First-principles data

Calculations on intermetallic YNiZn in P-62m with DFT-r2SCAN yield a net magnetization of 0.0 Bohr magnetons per atom. Calculations on rubidium calcium chloride (Rb2CaCl4) in I4/mmm with r²SCAN+rVV10 yield a net magnetization of 0.0 Bohr magnetons per atom. Calculations on Sc3SbN in Pm-3m with DFT-r2SCAN yield a net magnetization of 0.0 Bohr magnetons per atom. Calculations on intermetallic CoCuAl2 in Cmme with DFT-r2SCAN yield a net magnetization of 0.0 Bohr magnetons per atom. Calculations on copper zirconium telluride (CuZrTe2) in P3m1 with DFT-r2SCAN yield a net magnetization of 0.2 Bohr magnetons per atom. Calculations on potassium copper sulfide (KCu3S2) in P-6m2 with DFT-HSE06 yield a net magnetization of 0.0 Bohr magnetons per atom. Calculations on potassium cadmium arsenide (KCd2As2) in I4/mmm with DFT-PBEsol yield a net magnetization of 0.0 Bohr magnetons per atom. Calculations on Hf2TiC2Cl2 in R-3m with r²SCAN+rVV10 yield a net magnetization of 0.0 Bohr magnetons per atom.